HSE06 gives TlNbO2Br2 (Amm2) a theoretical least direct gap of 3.15 eV.
r2SCAN+rVV10 predicts that Tl3AsTe3 (P2_13) has a density of 7.62 g/cm³, an energy above competing phases of 3 meV/atom and a cohesive energy of 2.75 eV/atom.
r2SCAN gives BaSr3Zn4Sn19 (R3m) a density of 5.87 g/cm³, an energy above competing phases of 47 meV/atom and a cohesive energy of 3.04 eV/atom.
HSE06 gives ordered Sn0.5Ge0.5Se (P2_1/c) a theoretical least direct gap of 1.41 eV.